First-principles data

Task: estimate the GGA-PBEsol result for Al2S3 in R-3, no. 148.
Answer: relative total energy (I41md phase taken as zero) -55.48 meV per atom